## MoC [P-6m2], Si migration by the vacancy mechanism, on C's site, paired with a vacancy of C
PBEsol on r2SCAN geometries results
remark: not checked against measurements
solute–vacancy binding enthalpy at 0 K (positive when the pair is bound): 0.18 eV